rMS-RPBEl run on ReNiSn in P-43m finished: magnetic moment = 0.12 Bohr magnetons per atom
GGA-PBEsol run on FePtCo₁₄ in Amm2 finished: magnetic moment = 1.58 Bohr magnetons per atom
rVV10 run on L12 USn₃ (remark: not the ground state; doubtful) finished: magnetic moment = 0.52 Bohr magnetons per atom
r2SCAN+rVV10 run on Sc3Cu4 in I4/mmm, -0.8% biaxial strain in the (001) plane finished: magnetic moment = 0.15 Bohr magnetons per atom
HISS run on Fe₃Pt₄Ga in Pmmm finished: magnetic moment = 1.40 Bohr magnetons per atom
HSE run on CuFe₄AlTe₈ in P-42m (remark: not the ground state) finished: magnetic moment = 0.86 Bohr magnetons per atom
r²SCAN run on TiCoNi₂Ge₂ in P4mm, using the TiPdNi₂Ge₂ cell parameters (remark: doubtful: two programs disagree under PBEsol) finished: magnetic moment = 0.56 Bohr magnetons per atom
r2SCAN-L run on BaCaMnO₄ in I4mm finished: magnetic moment = 0.00 Bohr magnetons per atom